Calculated properties

r²SCAN predicts that an Al atom inserted into amorphous GeSe (charge state +1, ground-state site in each structural model, averaged over models) (remark: this method missed its lab check; a learned potential made the glass) has a NN distance around Al of 2.34 Å.
GGA-PBEsol predicts that the band of the O-H stretch of OH bonded to two Al (the higher in wavenumber of 2 such; 2 modes per cell) at the reacting site before the step O-H* + Ru(EtCp)2 → O-Ru(EtCp)* + EtCpH on OH-terminated α-Al₂O₃(0001) with 15.3 bridging OH nm⁻² (cell area 1.4 nm²) (remark: such values missed their lab check in r2SCAN+rVV10) has a mean harmonic wavenumber weighted by IR intensity of 3757 cm^-1.
r²SCAN gives a Ga atom (neighbours O at 1.84, 1.84 and 1.87 Å; nearest metal Zn at 2.79 Å; 1.93 Å from the defect) with the most spin in its sphere at an O vacancy with one H 3.9 Å away (charge 0; as H on metal; the missing O was bonded to 2 Ga and 1 Zn; the metals nearest to the vacant site are Zn at 1.4 Å, Ga at 1.9 Å, Ga at 2.3 Å, Zn at 3.1 Å and Zn at 3.7 Å) in amorphous phase of In-Ga-Zn-O with 1:3:2 cation stoichiometry (remark: a learned potential made the glass; this form is never the stable one in HSE06) an integrated s spin density within the atom's PAW sphere of 0.072 electrons, a l = 1 projected spin population in the atom's PAW augmentation sphere of 0.107 electrons and a d-projected spin population within the atomic PAW sphere of 0.008 electrons.
r2SCAN with HSE06 band edges predicts that a Bi(Dy) center in C-type Dy₂O₃ (Wyckoff site 8a, coordination number 6 with O ligands, mean distance 2.28 Å, each chemical potential equal to the energy per atom of the pure element) (remark: the guest's 4f shell is frozen; not checked against measurements) has a defect formation energy E^f for a mid-gap Fermi level of 6.52 eV and a defect charge state q (E_F at midgap) of 0.00 e.
optB88-vdW//rev-vdW-DF2 gives the reaction Si3H8* → SiH3SiH2SiH2* + H* on Si-terminated Mo3Si(110) precovered with 7.4 Br per nm² (1.35 nm² cell) (remark: the same calculation in rev-vdW-DF2 missed its lab check on clean surfaces' barriers; the layer rearranges into a higher form than its reference, and a lower one may exist; only an estimate, as no saddle converged; it binds differently on the clean surface) a ΔΔE_TS (covered − clean, each vs. gas phase) of 2.61 eV.
PBEsol at r2SCAN's lattice predicts that the P(N)–Gaᵢ complex in GaN (charge +1, C1 symmetry, local vibrational mode: the 3rd highest of 4 found about its light atoms, in a phonon gap) (remark: its lab check passed, but had no case like this) has a vibrational frequency in the harmonic approximation of 396 cm^-1.
binary-encounter-Bethe (BEB) theory on G0W0 levels//ωB97X-D3(BJ) gives gaseous Zr(NCO)(NMe2)3 (name: tris(dimethylamido)(isocyanato)zirconium) (remark: not checked against measurements) a total ionization cross section at an incident electron energy of 70 eV of 35.4 Å², a total ionization cross section at an incident electron energy of 100 eV of 34.7 Å², a total ionization cross section at an incident electron energy of 200 eV of 27.8 Å², a total ionization cross section at an incident electron energy of 500 eV of 16.4 Å² and a total ionization cross section at an incident electron energy of 1000 eV of 9.97 Å².
HISS predicts that an O vacancy near the interface of SiO2 on relaxed Si0.75Ge0.25(001) (3.1 Å into the amorphous SiO2 from interface 1, at a site bonded to 2 Si) (remark: one site in one model; one charge is only metastable; the same calculation in HSE06 missed its lab check) has a (+1/0) charge transition level above the VBM of Si₀.₇₅Ge₀.₂₅ of -2.33 eV.
r2SCAN+rVV10 gives the reaction La* + 3 F* + 3 NH3(g) → La vacancy + La(NH2)3(g) + 3 HF(g) at a top La atom (originally bonded to 9 F) on LaF3(0001) (1.33 nm² cell) (remark: this method missed its lab check on which materials etch) an energy of the overall reaction per atom removed of 11.08 eV.
r²SCAN gives an O atom (bonded to 4 In; 3.00 Å from the defect) at an O vacancy with one H 2.8 Å away (charge -1; as H on metal; the missing O was bonded to 3 In; the metals nearest to the vacant site are In at 1.4 Å, Zn at 2.0 Å, Zn at 2.4 Å, In at 2.5 Å and Zn at 3.2 Å) in In-Zn-O in the amorphous phase (In:Zn at. ratio 2:1) (remark: not checked against measurements; a learned potential made the glass; the structure isn't a minimum in HSE06; it may ionize in a larger cell; metals trap two of the electrons, and in HSE06 such forms are almost never as stable as charge +1; without the cell's charged background, about 0.2 eV higher per unit of positive charge; with the core hole its sign may differ) an initial-state O 1s core-level binding energy shift relative to the O average in the defect-free film of 0.13 eV and an O 1s BE shift (initial state only, same atom, defective minus pristine) of -0.01 eV.
HSE06 on r2SCAN geometries predicts that an O atom (bonded to 4 Zn; 2.97 Å from the defect) at an O vacancy (charge +2; the missing O was bonded to 1 In and 3 Zn; nearest metals Zn at 2.2 Å, Zn at 2.4 Å, Zn at 2.4 Å, In at 2.6 Å and Zn at 3.1 Å) in In-Zn-O in the amorphous phase (In:Zn at. ratio 1:3) (remark: such values missed their lab check; a learned potential made the glass; the sign means little, as η is near 1) has an oxygen-17 quadrupolar coupling C_Q of -1.42 MHz.
PBEsol on HSE06 geometries predicts that the S(Si)–Fᵢ complex in Si (charge 0, spin 1/2, about Cs symmetry, nucleus: Si with 1 S at 2.31 Å and 3 Si at 2.33 to 2.36 Å, with the most spin, mean of 2 alike) (remark: probably depends on the cell's size; sensitive to the k-mesh) has a site spin magnetisation (Voronoi-cell integration) of 0.053 electrons.
ωB97X-D3(BJ) predicts that the TS of the protolysis Ti(CH₃)Cl₃(g) + H₂O₂(g) → Ti(CH₃)(OOH)Cl₂(g) + HCl(g) (on the S = 0 spin surface) has a r_Ti–Cl (breaking bond) of 2.66 Å, a Ti-Cl Mayer bond order (breaking bond) of 0.49, a r_H–O (breaking bond) of 1.36 Å, a H-O Mayer bond order (breaking bond) of 0.28, a forming Ti–O bond length of 2.01 Å and a forming-bond Ti-O Mayer BO of 0.91.
r2SCAN+rVV10 gives the ligand transfer Cl* + Hdmae → dmae* + HCl (dmae = 2-dimethylaminoethoxide), which hands dmae to a top Cu atom (originally bonded to 3 Cl) on CuCl(110) (1.60 nm² cell) (remark: not checked against measurements; the whole slab distorted, so it may not be the real surface) a reaction energy to the adsorbed products, referenced to the separated reactants, excluding desorption of 0.48 eV and a reaction energy ΔE = E(separated products) − E(separated reactants), lowest-energy surface structure found of 0.18 eV.
r2SCAN+rVV10 predicts that a freestanding 10-cation-layer (010) slab cleaved from bulk C2/m β-Ga₂O₃ ((a, b, c) = (12.2, 3.0, 5.8) Å for indexing, 2:1 Cl-for-O exchange on both faces, 2 O replaced per face per 69 Å² cell) (remark: not checked against measurements) has an average cation Bader charge in cation layer 1 from the surface (averaged over both surfaces) of 1.82 e, an average cation Bader charge in cation layer 2 from the surface (averaged over both surfaces) of 1.92 e, an average cation Bader charge in cation layer 3 from the surface (averaged over both surfaces) of 1.96 e, an average cation Bader charge in cation layer 4 from the surface (averaged over both surfaces) of 1.95 e and an average cation Bader charge in cation layer 5 from the surface (averaged over both surfaces) of 1.96 e.
HSE gives a Mn(Sn) center in rutile SnO₂ (charge 0, spin 3/2, about D2h symmetry, nucleus: Sn with 6 O at 2.05 to 2.09 Å, 3.67 Å from the atom with the most spin, mean of 4 alike) (remark: the isotropic part lacks core polarization) a smallest-magnitude principal value of the ¹¹⁹Sn hyperfine tensor of -14.5 MHz, a ¹¹⁹Sn hyperfine A-tensor eigenvalue with the second-largest absolute value of -14.5 MHz and a tin-119 hyperfine tensor eigenvalue with the largest absolute value of -17.1 MHz.
r²SCAN predicts that a Zn atom (with a share of the trapped electrons; neighbours O at 1.93, 1.95 and 1.98 Å; nearest metal Ga at 2.47 Å; 1.49 Å from the defect) at an O vacancy (charge 0; the missing O was bonded to 2 Ga and 1 Zn; nearest metals Zn at 1.5 Å, Ga at 1.8 Å, Ga at 2.1 Å, Zn at 3.1 Å and Zn at 3.3 Å) in amorphous phase of In-Ga-Zn-O with 1:1:2 cation stoichiometry (remark: not checked against measurements; a learned potential made the glass; includes a lasting rearrangement of the glass; with the core hole its sign may differ) has an initial-state Zn 1s core-level binding energy shift relative to the Zn average in the defect-free film of 0.19 eV and a Zn 1s BE shift (initial state only, same atom, defective minus pristine) of 0.63 eV.
r²SCAN gives the B(Al)–C(N) complex in AlN (charge +2, Cs symmetry, local vibrational mode: the highest of 2, shared by the defect's B and C) a mode kinetic energy fraction on the defect B of 0.59, a mode kinetic energy fraction on the defect C of 0.35, a fractional contribution to the kinetic energy of the mode from one nitrogen atom located 1.51 Å from the defect boron of 0.02 and a tilt of the defect B atom's oscillation direction away from the c-axis of 64 deg.
ωB97M-V/C-PCM//B3LYP-D4 gives the aqueous-phase Si–O bond cleavage of Si(NH₂)₂(OH)–OSiH₃ (silicon oxynitride cluster) by HF alongside HCl (reactants plus 3 explicit H2O, preformed etchant complex conc. 1 M, associative mechanism) (remark: this method missed its lab check) a G(reactant complex) − G(separated reactants) at 25 °C of -30.4 kJ/mol, a free energy of TS1 (Si–F formation with H transfer) relative to the isolated reactants at 25 °C of -17.8 kJ/mol, a free energy of intermediate 1 (adduct) at 25 °C with respect to the separated reactants of -63.4 kJ/mol, a ΔG of the second intermediate vs. separated reactants (adduct, 25 °C) of -51.9 kJ/mol, a G(TS3, 3 H transfers) − ΣG(isolated reactants) at 25 °C of -48.4 kJ/mol and a Gibbs free energy of the third intermediate (adduct) relative to the separated reactants at 25 °C of -114.1 kJ/mol.
r2SCAN+rVV10 predicts that a parallel-plate capacitor of wurtzite-type Zn₀.₆₇Mg₀.₃₃O(0001) with both W(110) plates grounded (8 cation planes thick, ordered alloy with zigzag chains of the rarer cation, bcc W strained to fit the film, single domain, at the interface that the polarization points away from) (remark: not checked against measurements; the electrode is strained by up to 5.7%; an interface reacted) has a vertical distance between the outermost film cations and the electrode's surface plane of 2.61 Å, an electrode rumpling (first atomic layer) of 0.25 Å, a Q_Bader/A of the electrode's nearer half of 5.73 e/nm², an average Bader charge of the film's outermost O atoms of -1.31 e and a maximum protrusion of film oxygen beyond the film's outermost cations of 1.38 Å.
PBEsol on r2SCAN+rVV10 geometries predicts that (001)-oriented polar orthorhombic HfO₂ (space group Pca2_1) between short-circuited (110)-oriented molybdenum electrodes (8 cation planes thick, bcc Mo strained to fit the film, abrupt single-domain model, polarization counted from cubic fluorite, with 1 O added for each outermost cation at its top interface, polarized toward the top interface) (remark: not checked against measurements; an energy is sensitive to the k-mesh; includes any change in the interface's reconstruction) has a formation energy of the O-rich interface from the stoichiometric one, referenced to O₂ at 0 K without correction of -4.02 eV per O added.
r2SCAN on HSE06 geometries predicts that the Ag(Zn)–V(Zn) complex in ZnO (charge +1, spin 1, about C1 symmetry, nucleus: Ag with 4 O at 1.89 to 2.25 Å, part of the defect, 4.67 Å from the atom with the most spin) (remark: the ground state is unsure) has a site spin magnetisation (Voronoi-cell integration) of 0.000 electrons.
PBEsol ΔSCF on r2SCAN+rVV10 geometries predicts that a C atom (in C9H24HfN3; bonded to 3 H and N; one of 3 alike) of the adsorbed product of the step Hf(NEtMe)4 → Hf(NEtMe)3* + NEtMe* on TiN(100) (clean surface) (0.86 nm⁻² coverage) (remark: not checked against measurements; the product may have lower forms; the hole is probably overscreened in this small cell) has a core-level C 1s binding-energy shift (relative to C bonded to 3 H and N in gaseous Hf(NEtMe)4, a mean over 4 such atoms, after adding the adsorbate-free surface's work function) of -1.34 eV.
r²SCAN gives a Ga atom (bonded to 5 O; 3.07 Å from the defect) at an O vacancy (charge +2; the missing O was bonded to 3 In and 1 Ga; nearest metals In at 2.2 Å, In at 2.3 Å, In at 2.5 Å, Ga at 2.6 Å and Ga at 3.1 Å) in amorphous phase of In-Ga-Zn-O with 2:1:3 cation stoichiometry (remark: not checked against measurements; a learned potential made the glass; without the cell's charged background, about 0.2 eV higher per unit of positive charge; with the core hole its sign may differ) an initial-state Ga 1s core-level binding energy shift relative to the Ga average in the defect-free film of -0.28 eV and a Ga 1s BE shift (initial state only, same atom, defective minus pristine) of -0.06 eV.